First-principles data

compound & symmetry & case & experimental value & method & remark & result \\
\hline
TiNb7 & I4/mmm & Hf substituting for Nb (site 1 of 3), 1 in 28 & - & r2SCAN+SOC & - & density of states within about 0.4 eV of the Fermi level 1.465 states/eV per atom \\
ordered Mg$_{0.5}$Zn$_{0.5}$O & P$\bar{4}$m2 & neutral missing magnesium atom, 32-atom cell & - & DFT-PBEsol & - & net spin moment of the cell 2 μB; largest spin moment on one atom 0.407 μB \\
B19′ TiPd & - & (010)-oriented surface, 13.6 Å film & - & EAM (force field) & doubtful & surface energy 1.39 J/m² \\
AgSbHF$_{5}$ & I4mm & - & - & DFT-r2SCAN & - & density 3.766 g/cm³; mean distance to the nearest neighbour 1.868 Å; lattice constant a 6.062 Å; lattice constant c 7.815 Å; mean distance from F to its nearest neighbour 1.928 Å; mean distance from H to its nearest neighbour 1.751 Å \\
CsAuSe2S & C2/c & (001) surface, 10.6 Å film & - & r2SCAN+D3(BJ)+SOC & - & ionization potential 5.07 eV \\
CaFeNiAs$_{2}$ & I$\bar{4}$m2 & (100)-oriented surface, 7.9 Å film & - & DFT (LDA) & not the ground state & density of states within about 0.2 eV of the Fermi level 0.912 states/eV per atom; spin polarisation near the Fermi level -27.35 %; largest spin moment on one atom 1.569 μB \\
La$_{2}$Pd$_{3}$AgP$_{4}$ & C222 & gold substitutional on palladium (4-fold site), 1 in 9 & - & PET-OMat-S (machine-learned potential) & - & substitution energy 0.72 eV \\
CaLaPt$_{4}$In$_{2}$ & P$\bar{6}$m2 & - & - & PBEsol+SOC & - & density of states within about 0.4 eV of the Fermi level 0.447 states/eV per atom \\
Ti2N2O & Cmc21 & (010) surface, 12.0 Å film & - & N12-SX & - & calculated smallest direct gap 3.241 eV \\
intermetallic Ti2PtAgAl2 & #187 & (11-20) surface, 4.4 Å film & - & optB88-vdW & - & density of states within about 0.2 eV of the Fermi level 1.366 states/eV per atom \\
TiCo$_{8}$ & I4/mmm & - & - & DFT-r2SCAN & doubtful & density of states within about 0.4 eV of the Fermi level 0.818 states/eV per atom; spin polarisation near the Fermi level -69.01 %; largest spin moment on one atom 1.689 μB \\
YIr$_{2}$GaSi & P4/nmm & (100)-oriented surface, 4.1 Å film & - & DFT-HSE06 & doubtful & work function 4.20 eV \\
Y$_{2}$Ni$_{4}$CuAs$_{3}$ & P$\bar{4}$m2 & neutral antisite nickel on the arsenic sublattice (5-fold site), 30-atom cell, from the pure elements & - & DFT-r2SCAN & - & formation energy 2.81 eV \\
Hf$_{2}$PtS$_{3}$Se$_{3}$ & Cm & - & - & r2SCAN+rVV10 & - & volume 22.3 Å³ per atom \\
alpha-Fe2O3 & R-3c & (11-20) surface, 4.7 Å film & bulk Fe2O3 (R-3c): band gap 2.1 eV (300 K) & DFT-HSE06 & - & calculated band gap 0.72 eV \\
β′-TiNi$_{2}$Al & - & - & - & DFT-PBEsol & - & density of states within about 0.4 eV of the Fermi level 0.771 states/eV per atom \\